- Pb5CdS3Te3 (P3m1): WC (remark: doubtful: the gap is so narrow that the bands may be inverted) electron effective mass m* 0.18 mₑ
- BaSr2AlO4F (I4/mcm): r2SCAN+D3(BJ)-ATM calculated E_g^dir 5.208 eV